{"formula": "amorphous-phase Ga2O3", "case": "O atom (bonded to 3 Ga; to 4 Ga without the defect; 2.73 Å from the defect) at an O vacancy (charge 0; the missing O was bonded to 3 Ga; nearest metals Ga at 1.6 Å, Ga at 1.7 Å, Ga at 1.8 Å, Ga at 3.2 Å and Ga at 3.4 Å)", "xc": "LAK on r2SCAN geometries", "remark": "such values missed their lab check; a learned potential made the glass", "quadrupole coupling C_Q of ¹⁷O [MHz]": 3.98}
{"formula": "non-crystalline In-Ga oxide of metal composition In:Ga = 2:1", "case": "O atom (bonded to 2 In and 1 Ga; 3.16 Å from the defect) at an O vacancy with one H 4.4 Å away (charge +1; as H on metal; the missing O was bonded to 1 In and 2 Ga; the metals nearest to the vacant site are Ga at 2.1 Å, Ga at 2.5 Å, In at 2.7 Å, In at 3.1 Å and Ga at 3.2 Å)", "xc": "r²SCAN", "remark": "such values missed their lab check; a learned potential made the glass", "quadrupole coupling C_Q of ¹⁷O [MHz]": 4.84, "field-gradient asymmetry η": 0.24}
{"formula": "non-crystalline In–Ga–Zn oxide with [In]:[Ga]:[Zn] = 3:2:1", "case": "O atom (bonded to 3 In; 2.99 Å from the defect) at an O vacancy (charge +2; the missing O was bonded to 4 In; nearest metals In at 2.3 Å, In at 2.4 Å, In at 2.6 Å, In at 2.7 Å and Ga at 3.3 Å)", "xc": "r²SCAN", "remark": "such values missed their lab check; a learned potential made the glass; the structure isn't a minimum in HSE06", "quadrupole coupling C_Q of ¹⁷O [MHz]": 5.14, "field-gradient asymmetry η": 0.17}
{"formula": "non-crystalline Ga-Zn oxide of metal composition Ga:Zn = 2:1", "case": "O atom (bonded to 3 Ga; 3.03 Å from the defect) at interstitial H (charge -1; as a hydroxyl; nearest metals Ga at 2.4 Å, Zn at 2.5 Å, Zn at 2.6 Å, Zn at 2.6 Å and Ga at 2.7 Å)", "xc": "HSE06 on r2SCAN geometries", "remark": "such values missed their lab check; a learned potential made the glass; metals trap two of the electrons; includes a lasting rearrangement of the glass", "quadrupole coupling C_Q of ¹⁷O [MHz]": 5.93}
{"formula": "amorphous InGaZnO4 (cooled at 270 K/ps)", "case": "O atom (bonded to 3 In and 1 Zn; 3.42 Å from the defect) at an O vacancy (charge +2; the missing O was bonded to 1 In and 2 Ga; nearest metals Ga at 2.0 Å, In at 2.1 Å, In at 2.8 Å, Ga at 3.0 Å and Ga at 3.1 Å)", "xc": "r²SCAN", "remark": "such values missed their lab check; a learned potential made the glass", "quadrupole coupling C_Q of ¹⁷O [MHz]": -1.03, "field-gradient asymmetry η": 0.43}
{"formula": "non-crystalline In-Ga oxide of metal composition In:Ga = 3:1", "case": "O atom (bonded to 2 In and 1 Ga; 2.78 Å from the defect) at an O vacancy holding one H (charge +1; as H on metal; the missing O was bonded to 4 In; nearest metals In at 2.2 Å, In at 2.4 Å, In at 2.6 Å, In at 2.7 Å and Ga at 2.9 Å)", "xc": "r²SCAN", "remark": "such values missed their lab check; a learned potential made the glass", "quadrupole coupling C_Q of ¹⁷O [MHz]": 4.40, "field-gradient asymmetry η": 0.11}
{"formula": "non-crystalline In–Ga–Zn oxide with [In]:[Ga]:[Zn] = 2:1:2", "case": "O atom (bonded to 2 In, 1 Ga and 1 Zn; 3.22 Å from the defect) at an O vacancy with one H 2.2 Å away (charge -1; as H on metal; the missing O was bonded to 3 In and 1 Ga; the metals nearest to the vacant site are Ga at 1.6 Å, In at 2.2 Å, In at 2.5 Å, In at 2.5 Å and Ga at 3.4 Å)", "xc": "HSE06 on r2SCAN geometries", "remark": "such values missed their lab check; a learned potential made the glass; it may ionize in a larger cell; metals trap two of the electrons, and in HSE06 such forms are almost never as stable as charge +1", "quadrupole coupling C_Q of ¹⁷O [MHz]": 3.15}
{"formula": "non-crystalline In-Zn oxide of metal composition In:Zn = 1:2", "case": "O atom (bonded to 1 In and 3 Zn at 1.95 to 2.12 Å), defect-free quenched configuration #3", "xc": "HSE06 on r2SCAN geometries", "remark": "such values missed their lab check; a learned potential made the glass", "quadrupole coupling C_Q of ¹⁷O [MHz]": -2.30}
{"formula": "non-crystalline Ga-Zn oxide of metal composition Ga:Zn = 1:5", "case": "O atom (bonded to 1 Ga and 3 Zn; 2.77 Å from the defect) at an O vacancy holding two H (charge 0; as two H on metals; the missing O was bonded to 1 Ga and 3 Zn; nearest metals Zn at 1.6 Å, Ga at 2.0 Å, Zn at 2.2 Å, Zn at 2.3 Å and Ga at 3.3 Å)", "xc": "LAK on r2SCAN geometries", "remark": "such values missed their lab check; a learned potential made the glass", "quadrupole coupling C_Q of ¹⁷O [MHz]": 2.85}
{"formula": "amorphous In-Ga-Zn oxide (In:Ga:Zn = 1:2:1)", "case": "O atom (bonded to 2 Ga and 1 Zn; 3.34 Å from the defect) at interstitial H (charge -1; as H on metal; nearest metals In at 1.7 Å, Ga at 2.5 Å, Ga at 3.1 Å, Ga at 3.1 Å and In at 3.2 Å)", "xc": "LAK on r2SCAN geometries", "remark": "such values missed their lab check; a learned potential made the glass; usually not the lowest form at this charge", "quadrupole coupling C_Q of ¹⁷O [MHz]": 5.38}
{"formula": "non-crystalline In-Ga oxide of metal composition In:Ga = 1:1", "case": "O atom (neighbours Ga at 1.88 Å (which has 4 O), In at 2.09 Å (6 O), In at 2.21 Å (4 O); 2.35 Å from the defect) at an O vacancy with one H 2.1 Å away (charge -1; as H on metal; the missing O was bonded to 1 In and 2 Ga; the metals nearest to the vacant site are Ga at 1.4 Å, In at 1.7 Å, Ga at 2.5 Å, Ga at 3.4 Å and Ga at 3.4 Å)", "xc": "LAK on r2SCAN geometries", "remark": "such values missed their lab check; a learned potential made the glass; the structure isn't a minimum in HSE06; metals trap two of the electrons, and in HSE06 such forms are almost never as stable as charge +1", "quadrupole coupling C_Q of ¹⁷O [MHz]": 2.73, "field-gradient asymmetry η": 0.12}
{"formula": "non-crystalline In–Ga–Zn oxide with [In]:[Ga]:[Zn] = 10:1:1", "case": "O atom (bonded to 3 In; 2.89 Å from the defect) at an O vacancy (charge +2; the missing O was bonded to 2 In and 1 Zn; nearest metals Zn at 1.9 Å, In at 2.2 Å, In at 2.3 Å, In at 3.2 Å and In at 3.5 Å)", "xc": "LAK on r2SCAN geometries", "remark": "such values missed their lab check; a learned potential made the glass", "quadrupole coupling C_Q of ¹⁷O [MHz]": 2.47}
{"formula": "non-crystalline In-Zn oxide of metal composition In:Zn = 1:5", "case": "O atom (bonded to 2 In and 2 Zn; 3.92 Å from the defect) at interstitial H (charge +1; as a hydroxyl; nearest metals Zn at 2.3 Å, Zn at 2.4 Å, In at 2.5 Å, In at 2.7 Å and Zn at 2.9 Å)", "xc": "LAK on r2SCAN geometries", "remark": "such values missed their lab check; a learned potential made the glass", "quadrupole coupling C_Q of ¹⁷O [MHz]": -1.64}
{"formula": "non-crystalline In–Ga–Zn oxide with [In]:[Ga]:[Zn] = 4:1:1", "case": "O atom (bonded to 4 In at 2.10 to 2.46 Å), defect-free quenched configuration #6", "xc": "r²SCAN", "remark": "such values missed their lab check; a learned potential made the glass; the sign means little, as η is near 1", "quadrupole coupling C_Q of ¹⁷O [MHz]": -1.29, "field-gradient asymmetry η": 1}
{"formula": "non-crystalline In-Ga oxide of metal composition In:Ga = 1:5", "case": "O atom (bonded to 1 In and 2 Ga at 1.86 to 2.07 Å), defect-free quenched configuration #8", "xc": "HSE06 on r2SCAN geometries", "remark": "such values missed their lab check; a learned potential made the glass", "quadrupole coupling C_Q of ¹⁷O [MHz]": 5.18}
{"formula": "amorphous Ga-Zn oxide (Ga:Zn = 5:1)", "case": "O atom (bonded to 2 Ga and 1 Zn; 3.80 Å from the defect) at interstitial H (charge +1; as a hydroxyl; nearest metals Ga at 2.4 Å, Zn at 2.5 Å, Ga at 3.0 Å, Ga at 3.1 Å and Ga at 3.2 Å)", "xc": "HSE06 on r2SCAN geometries", "remark": "such values missed their lab check; a learned potential made the glass", "quadrupole coupling C_Q of ¹⁷O [MHz]": 5.56}
{"formula": "amorphous In-Ga-Zn oxide (In:Ga:Zn = 1:4:1)", "case": "O atom (bonded to 1 In, 1 Ga and 1 Zn; 2.35 Å from the defect) at an O vacancy holding one H (charge -1; as H on metal; the missing O was bonded to 1 In, 1 Ga and 1 Zn; nearest metals Ga at 1.5 Å, In at 1.8 Å, Zn at 2.3 Å, In at 3.4 Å and Ga at 3.6 Å)", "xc": "r²SCAN", "remark": "such values missed their lab check; a learned potential made the glass; metals trap two of the electrons, and in HSE06 such forms are almost never as stable as charge +1", "quadrupole coupling C_Q of ¹⁷O [MHz]": 4.91, "field-gradient asymmetry η": 0.54}
{"formula": "amorphous In-Ga oxide (In:Ga = 1:2)", "case": "O atom (bonded to 3 Ga; 3.25 Å from the defect) at an O vacancy (charge +2; the missing O was bonded to 3 Ga; nearest metals Ga at 2.2 Å, Ga at 2.6 Å, Ga at 2.6 Å, Ga at 3.1 Å and Ga at 3.2 Å)", "xc": "LAK on r2SCAN geometries", "remark": "such values missed their lab check; a learned potential made the glass; includes a lasting rearrangement of the glass", "quadrupole coupling C_Q of ¹⁷O [MHz]": 5.00}
{"formula": "non-crystalline Ga-Zn oxide of metal composition Ga:Zn = 1:2", "case": "O atom (of a hydroxyl; neighbours Zn at 2.00 Å (which has 5 O), Zn at 2.03 Å (4 O); H at 0.974 Å; 0.97 Å from the defect) at interstitial H (charge -1; as a hydroxyl; nearest metals Zn at 2.4 Å, Zn at 2.4 Å, Zn at 2.7 Å, Zn at 2.9 Å and Ga at 3.3 Å)", "xc": "HSE06 on r2SCAN geometries", "remark": "such values missed their lab check; a learned potential made the glass; metals trap two of the electrons, and in HSE06 such forms are almost never as stable as charge +1; includes a lasting rearrangement of the glass", "quadrupole coupling C_Q of ¹⁷O [MHz]": 7.35, "field-gradient asymmetry η": 0.62}
{"formula": "amorphous In-Zn oxide (In:Zn = 1:1)", "case": "O atom (bonded to 1 In and 2 Zn at 1.91 to 2.11 Å), defect-free, quenched sample 5", "xc": "r²SCAN", "remark": "such values missed their lab check; a learned potential made the glass", "quadrupole coupling C_Q of ¹⁷O [MHz]": 4.41, "field-gradient asymmetry η": 0.39}
{"formula": "non-crystalline In-Zn oxide of metal composition In:Zn = 2:1", "case": "O atom (bonded to 2 In and 2 Zn; to 1 In and 3 Zn without the defect; 2.98 Å from the defect) at interstitial H (charge -1; as H on metal; nearest metals Zn at 1.6 Å, Zn at 1.7 Å, In at 2.9 Å, In at 3.3 Å and Zn at 3.6 Å)", "xc": "LAK on r2SCAN geometries", "remark": "such values missed their lab check; a learned potential made the glass; usually not the lowest form at this charge; includes a lasting rearrangement of the glass; the sign means little, as η is near 1", "quadrupole coupling C_Q of ¹⁷O [MHz]": -1.76}
{"formula": "amorphous In-Ga-Zn oxide (In:Ga:Zn = 1:3:6)", "case": "O atom (bonded to 2 Ga and 1 Zn; 2.57 Å from the defect) at an O vacancy holding one H (charge +1; as H on metal; the missing O was bonded to 1 Ga and 3 Zn; nearest metals Zn at 1.7 Å, Zn at 2.1 Å, Ga at 2.7 Å, Zn at 2.7 Å and Ga at 3.5 Å)", "xc": "LAK on r2SCAN geometries", "remark": "such values missed their lab check; a learned potential made the glass", "quadrupole coupling C_Q of ¹⁷O [MHz]": 5.45}
{"formula": "amorphous In-Zn oxide (In:Zn = 5:1)", "case": "O atom (bonded to 3 In; 3.41 Å from the defect) at interstitial H (charge -1; as H on metal; nearest metals In at 1.9 Å, In at 1.9 Å, In at 2.3 Å, In at 3.0 Å and Zn at 3.6 Å)", "xc": "LAK on r2SCAN geometries", "remark": "such values missed their lab check; a learned potential made the glass; usually not the lowest form at this charge", "quadrupole coupling C_Q of ¹⁷O [MHz]": 2.99}
{"formula": "non-crystalline Ga-Zn oxide of metal composition Ga:Zn = 1:1", "case": "O atom (bonded to 4 Zn; 3.20 Å from the defect) at an O vacancy with one H 4.0 Å away (charge -1; as H on metal; the missing O was bonded to 2 Ga and 2 Zn; the metals nearest to the vacant site are Ga at 1.3 Å, Zn at 1.8 Å, Zn at 2.1 Å, Zn at 3.2 Å and Zn at 3.4 Å)", "xc": "r²SCAN", "remark": "such values missed their lab check; a learned potential made the glass; metals trap two of the electrons", "quadrupole coupling C_Q of ¹⁷O [MHz]": 0.92, "field-gradient asymmetry η": 0.80}
{"formula": "non-crystalline In–Ga–Zn oxide with [In]:[Ga]:[Zn] = 2:3:1", "case": "O atom (bonded to 1 Ga and 2 Zn; 2.52 Å from the defect) at interstitial H (charge -1; as a hydroxyl; nearest metals Zn at 2.3 Å, Zn at 2.4 Å, Ga at 2.5 Å, Ga at 2.6 Å and Zn at 2.7 Å)", "xc": "HSE06 on r2SCAN geometries", "remark": "such values missed their lab check; a learned potential made the glass; metals trap two of the electrons, and in HSE06 such forms are almost never as stable as charge +1", "quadrupole coupling C_Q of ¹⁷O [MHz]": 5.60}
{"formula": "non-crystalline In–Ga–Zn oxide with [In]:[Ga]:[Zn] = 3:1:1", "case": "O atom (bonded to 4 In at 2.17 to 2.27 Å), defect-free quenched configuration #6", "xc": "HSE06 on r2SCAN geometries", "remark": "such values missed their lab check; a learned potential made the glass", "quadrupole coupling C_Q of ¹⁷O [MHz]": -2.42}
{"formula": "amorphous In-Ga-Zn oxide (In:Ga:Zn = 5:1:3)", "case": "O atom (bonded to 4 In; 2.91 Å from the defect) at interstitial H (charge +1; as a hydroxyl; nearest metals Ga at 2.5 Å, In at 2.6 Å, In at 2.6 Å, In at 2.9 Å and In at 3.1 Å)", "xc": "r²SCAN", "remark": "such values missed their lab check; a learned potential made the glass; the sign means little, as η is near 1", "quadrupole coupling C_Q of ¹⁷O [MHz]": 3.87, "field-gradient asymmetry η": 0.95}
{"formula": "non-crystalline In–Ga–Zn oxide with [In]:[Ga]:[Zn] = 2:1:1", "case": "O atom (bonded to 2 In, 1 Ga and 1 Zn; 2.74 Å from the defect) at an O vacancy with one H 2.9 Å away (charge -1; as H on metal; the missing O was bonded to 2 In, 1 Ga and 1 Zn; the metals nearest to the vacant site are Ga at 1.6 Å, In at 1.9 Å, Zn at 2.3 Å, In at 2.3 Å and Zn at 3.0 Å)", "xc": "HSE06 on r2SCAN geometries", "remark": "such values missed their lab check; a learned potential made the glass; it may ionize in a larger cell; metals trap two of the electrons, and in HSE06 such forms are almost never as stable as charge +1", "quadrupole coupling C_Q of ¹⁷O [MHz]": -3.34}
{"formula": "non-crystalline In–Ga–Zn oxide with [In]:[Ga]:[Zn] = 1:1:4", "case": "O atom (bonded to 1 Ga and 3 Zn; 2.92 Å from the defect) at an O vacancy with one H 3.4 Å away (charge -1; as H on metal; the missing O was bonded to 1 Ga and 2 Zn; the metals nearest to the vacant site are Zn at 1.6 Å, Zn at 1.7 Å, Zn at 2.1 Å, Zn at 2.2 Å and Zn at 3.3 Å)", "xc": "LAK on r2SCAN geometries", "remark": "such values missed their lab check; a learned potential made the glass; it may ionize in a larger cell; metals trap two of the electrons, and in HSE06 such forms are almost never as stable as charge +1; includes a lasting rearrangement of the glass", "quadrupole coupling C_Q of ¹⁷O [MHz]": -2.45}
{"formula": "non-crystalline In–Ga–Zn oxide with [In]:[Ga]:[Zn] = 5:1:6", "case": "O atom (bonded to 1 Ga and 3 Zn; 3.57 Å from the defect) at an O vacancy with one H 2.7 Å away (charge -1; as H on metal; the missing O was bonded to 1 In and 3 Zn; the metals nearest to the vacant site are Zn at 1.6 Å, Zn at 1.8 Å, In at 2.0 Å, Zn at 2.2 Å and Zn at 3.1 Å)", "xc": "r²SCAN", "remark": "such values missed their lab check; a learned potential made the glass; it may ionize in a larger cell; metals trap two of the electrons, and in HSE06 such forms are almost never as stable as charge +1", "quadrupole coupling C_Q of ¹⁷O [MHz]": -3.90, "field-gradient asymmetry η": 0.16}
{"formula": "non-crystalline In–Ga–Zn oxide with [In]:[Ga]:[Zn] = 1:1:2", "case": "O atom (bonded to 2 In and 1 Ga; 3.39 Å from the defect) at interstitial H (charge +1; as a hydroxyl; nearest metals Zn at 2.3 Å, Zn at 2.4 Å, Ga at 2.8 Å, Zn at 3.1 Å and Ga at 3.2 Å)", "xc": "r²SCAN", "remark": "such values missed their lab check; a learned potential made the glass", "quadrupole coupling C_Q of ¹⁷O [MHz]": 4.39, "field-gradient asymmetry η": 0.72}
{"formula": "non-crystalline In–Ga–Zn oxide with [In]:[Ga]:[Zn] = 4:2:3", "case": "O atom (bonded to 1 In, 1 Ga and 1 Zn; 2.74 Å from the defect) at an O vacancy (charge 0; the missing O was bonded to 2 In and 2 Zn; nearest metals Zn at 1.8 Å, In at 1.9 Å, Zn at 2.1 Å, In at 2.4 Å and Ga at 3.4 Å)", "xc": "r²SCAN", "remark": "such values missed their lab check; a learned potential made the glass", "quadrupole coupling C_Q of ¹⁷O [MHz]": 4.31, "field-gradient asymmetry η": 0.52}